aqueous [Ce(CHO2)(H2O)7]²⁺, dodecahedral, doublet, ligand bound by 1 carboxyl O; ligand, in any protonation state: formate / B3LYP-D4/C-PCM with no outer waters / r(Ce–O_carboxyl): 2.433 Å / shortest Ce–O(water) distance: 2.545 Å / longest Ce–OH2 bond length: 2.616 Å